DFT results

PdFeSc₂ in P4/mmm; r2SCAN; DOS near E_F (about ±0.2 eV) 0.235 states/eV per atom; Fermi velocity averaged over the Fermi surface 5.804 10⁵ m/s
CuMoNb₂ in P4/mmm; PBEsol; DOS near E_F (about ±0.2 eV) 0.810 states/eV per atom; Fermi velocity averaged over the Fermi surface 3.437 10⁵ m/s; free-carrier plasma energy averaged over all directions 5.398 eV; unscreened plasma energy in the basal plane 5.250 eV; c-axis Drude plasma frequency 5.682 eV; direction-averaged ρλ 8.329 10⁻¹⁶ Ω m²